When a hydrogen–nitrogen defect pair (H_i–N_B) in hexagonal BN (at the experimental lattice constants, 0 charge state, spin-1/2, near-Cs symmetry) is calculated with hybrid DFT (HSE06), the summed spin population Σρ(B) is 0.14 electrons, the summed spin population Σρ(H) is 0.01 electrons and the summed spin population Σρ(N) is 0.85 electrons.